Simulation summary

- a C dangling bond (backed by three Si, a C adatom over a second-layer C) with added Cl near the interface of SiO2 on the polar faces of 4H-SiC, 0.4 Å into the amorphous SiO2 from interface 1, the Si face, (0001), of 4H-SiC against SiO2: HSE06 (remark: one site in one model; the site was built around H, so may be tight; a lower structure may be missing; a nearby site is lower; a lower state of another sort isn't counted; not checked against measurements) binding energy with respect to atomic Cl (positive = exothermic binding), q = +1 → +1 0.49 eV
- missing O atom with Cl added, near the boundary of amorphous La2O3 on amorphous SiO2, 0.5 angstroms inside the La2O3 (amorphous) from interface 1: HISS (remark: one site in one model; a nearby site is lower; a lower state of another sort isn't counted; a lower structure may be missing; not checked against measurements) Eb(Cl) at EF = EV of a-La2O3 (vs. free Cl atom, Eb > 0 means bound) 2.38 eV
- missing O atom with Cl added, near the boundary of amorphous HfO2 on amorphous SiO2, 1.2 angstroms inside the HfO2 (amorphous) from interface 1: r²SCAN (remark: one site in one model; a nearby site is lower; a lower state of another sort isn't counted; a lower structure may be missing; includes a wider rearrangement of the stack; not checked against measurements) Eb(Cl) at EF = EV of a-HfO2 (vs. free Cl atom, Eb > 0 means bound) 2.00 eV, detachment energy of chlorine as a free atom when the Fermi level lies at midgap of amorphous HfO2 4.22 eV
- missing O atom with Cl added, near the boundary of amorphous Al2O3 on amorphous SiO2, 0.6 angstroms inside the Al2O3 (amorphous) from interface 1: HSE06 (remark: one site in one model; includes a wider rearrangement of the stack; its depth differs with its charge; not checked against measurements) binding energy with respect to atomic Cl (positive = exothermic binding), q = 0 → 0 1.42 eV, Eb(Cl) at EF = EC of a-Al2O3 (vs. free Cl atom, Eb > 0 means bound) 3.62 eV
- Ge dangling bond with three O back-bonds plus an added Cl atom near the interface between GeO2 and Ge(001), 3.6 angstroms inside the GeO2 (amorphous) from interface 2: HSE06 (remark: one site in one model; the site was built around H, so may be tight; a lower structure may be missing; not checked against measurements) binding energy referenced to a single Cl atom in vacuum (p-type limit with EF at the Ge VBM, positive for exothermic binding) 3.33 eV, binding energy Eb with respect to a free Cl atom (EF at the Ge CBM, Eb > 0 if bound) 3.31 eV